Computed values

We ran r2SCAN+rVV10 on the etch step (*O)2SiF2 + HCl(g) → (*O)SiClF2 + *OH (HCl breaking the Si-O back bond; once the site has reacted with 1 HF) on α-cristobalite SiO2(101) with 4.9 NH2 per nm² (1.63 nm² cell) (remark: not checked against measurements; a proton is already shared or passed in the adsorbed state; the surface is metastable, as it has a lower form) and found that its E$_{ads}$ of the reactant (negative if bound) is -0.70 eV.